DFT results

At the SCAN+rVV10 level, Gd2AsO2 in I4/mmm shows a ΔE_f of -2.89 eV atom⁻¹.